Computed values

Within DD-PBE0 on HSE06 geometries, the (Si$_{In}$–O$_{i}$) defect complex in bixbyite In$_{2}$O$_{3}$ [Ia$\bar{3}$] (charge state +2, total spin 1/2, In site with CN = 6 (avg. In–O 2.19 Å), point group ≈ C1) is found to have a net spin on all the In atoms of 0.00 electrons, a net spin on all the O atoms of 1.01 electrons and a net spin on all the Si atoms of -0.01 electrons.

Within PBEsol, aluminum atoms randomly occupying ruthenium lattice sites in RuAl [Pm$\bar{3}$m] (11.8 defects per 100 lattice sites, i.e. 24% of the Ru sublattice) is found to have a density of 6.73 g/cm³ and a volume change from the perfect crystal with as many sites (uncertain by 0.5 points or more) of 3.4 %.

Within harmonic transition-state theory on r²SCAN+rVV10//rev-vdW-DF2, the elementary step BH$_{2}$OC(CH$_{3}$)(CHC(CH$_{3}$)(O))(ads) → acac(ads) + BH$_{2}$(ads) on the Mo(321) surface (acac: acetylacetonate) (remark: the same calculation in rev-vdW-DF2 missed its lab check on barriers) is found to have a log10 of the forward rate constant in s⁻¹ (200 °C) of 8.0, a log10 of the forward rate constant in s⁻¹ (300 °C) of 8.9, a log10 of the forward rate constant in s⁻¹ (400 °C) of 9.5, a log10 of the backward rate constant in s⁻¹ (300 °C, per site at unit coverages) of 0.2 and a log10 of the reaction probability per collision from the gas (300 °C) of 0.0.

P on Si's site next to interstitial H in 4H-SiC [P63mc] (4H polytype, charge 0, on the Si site with 4 C at 1.89 to 1.90 Å, atom: P with 1 H at 1.58 Å and 4 C at 1.84 to 1.98 Å, part of the defect) was studied in HSE06 ΔSCF on r²SCAN geometries (remark: such values missed their lab check, which had only other elements), where its core-level P 2p binding-energy shift (relative to P on Si's site at charge +1) equals -0.82 eV.

Within LAK on r²SCAN geometries, an In atom (bonded to 4 O and 1 H; to 4 O without the defect; 1.88 Å from the defect) at an O vacancy holding two H (charge 0; as two H on metals; the missing O was bonded to 2 In and 1 Ga; nearest metals Ga at 1.8 Å, In at 2.1 Å, Zn at 3.0 Å, In at 3.2 Å and Zn at 3.4 Å) in a-In–Ga–Zn–O with cation ratio In:Ga:Zn = 5:1:6 (remark: such values missed their lab check, which had only other elements; a learned potential made the glass; includes a lasting rearrangement of the glass) is found to have a quadrupole coupling C_Q of ¹¹⁵In of -224 MHz.

the P-decorated (10$\bar{1}$3)[1$\bar{2}$10] symmetric tilt grain boundary in hcp Ru (occupying Ru lattice sites, 2.25 solutes per nm²) was studied in r²SCAN + Landauer transport (remark: this method missed its lab check on pure metals' clean boundaries; may not be converged), where its specific resistance added to the clean boundary's equals 0.139 fΩ m², its specific resistance equals 0.458 fΩ m², its mean electron reflection probability equals 44.6 % and its Landauer conductance per area equals 0.9738 ×10¹⁵ S/m².

Within optB88-vdW//rev-vdW-DF2, the surface reaction SiClN(C(CH$_{3}$)(NCH$_{3}$))(CH$_{3}$)(ads) → Me-amd(ads) + SiCl(ads) on RhSi(011) (MnP structure, Si termination, b < a < c) (Me-amd: N,N'-dimethylacetamidinate) (remark: the same calculation in rev-vdW-DF2 missed its lab check) is found to have an activation barrier from the adsorbed reactant of 0.70 eV.

HfCl4 adsorbed on a full inhibitor layer of hexafluoroacetylacetone (enol) (bound by Hhfac → C5HO2F6* + ½ H2; 2.7 per nm²) on bare Cu(111) surface (lateral cell area: 1.48 nm²) was studied in transition-state theory on r²SCAN+rVV10 (remark: not checked against measurements; with estimated vibrations), where its log10 of the rate constant of molecular desorption in s⁻¹ (150 °C) equals 12.5.